Q: What does DFT-PBE give for D022 HfAl3 (I4/mmm)?
A: The unit-cell parameter a is 3.948 Å, the length of lattice vector c is 8.903 Å, the D_calc is 6.210 g cm⁻³ and the avg. NN distance rNN is 2.791 Å.
In the lab, it shows a = 3.893, c = 8.925 Å (D022).

Q: What does DFT-PBE give for ScBN2 (Cm)?
A: The average distance from the B site to its 4 nearest neighbors is 2.066 Å.

Task: estimate the DFT-PBE result for SiO2 (Fd-3m) (+3.6% uniaxial strain along [001], other dimensions held).
Answer: electron effective mass m* 0.95 m₀
Experiment gives SiO2 (amorphous) an electron mass of 0.5 m_e (film, tunnelling effective mass, thermally grown thin oxide, Fowler-Nordheim tunnelling).

Q: What does DFT-PBE give for Hf4Ti2C3N3 (Pm)?
A: The volume is 11 Å³/atom.

Task: estimate the PET-OMAD-S (machine-learned potential) result for 2H-SiC (P63mc) (started as wurtzite).
Answer: energy difference ΔE with respect to the R3m phase 4.34 meV atom⁻¹

Task: estimate the DFT-PBE result for ordered Ga0.75Al0.25N (P3m1) (-1% uniaxial deformation along [0001]).
Answer: volume 11 Å³/atom

Task: estimate the DFT-PBEsol result for WTa2 (Fmmm).
Answer: electronic DOS in a window of about ±0.2 eV centered on the Fermi energy 0.912 states/eV per atom and average band velocity magnitude at EF 5.684 10⁵ m/s

Task: estimate the rev-vdW-DF2 result for TiPbS3 (R3m) (+2% uniaxial deformation along [11-20]).
Answer: volume 22 Å³/atom

Q: What does DFT-PBE give for PbEuTe2 (R-3m)?
A: The total magnetic moment per atom is 1.8 μ_B/atom.

Q: What does DFT-PBE give for ScSn3Ge4 (Pm-3m)?
A: The volume is 24 Å³/atom.

Q: What does PET-OMat-S (machine-learned potential) give for SnSi5C6 (P3m1) (remark: without LO-TO splitting)?
A: The maximum zone-center phonon frequency (no LO-TO splitting) is 921 1/cm.

Task: estimate the PBE+D3(BJ) result for AlB5N6 (R32) (-1.6% uniaxial deformation along [11-20]).
Answer: average transverse strain 0.688 %